According to r2SCAN, SnHfO3 (R-3c) has a direction-averaged optical dielectric constant of 6.544, a n_avg (long-wavelength limit, mean over directions) of 2.558 and an optical birefringence (extraordinary minus ordinary) of 0.000.
According to r2SCAN, Ag2AcScSe4 (P2/m) has a direction-averaged optical dielectric constant of 8.453 and a n_avg (long-wavelength limit, mean over directions) of 2.907.